Calculated properties

When Au2ZrMg3 (space group Pmc2_1) is calculated with HISS, the mean density of states in a window of roughly ±0.4 eV centred on EF is 0.404 states/eV per atom.

We ran revTPSS on Cr2C (space group Fddd) and found that its mean density of states in a window of roughly ±0.4 eV centred on EF is 0.779 states/eV per atom.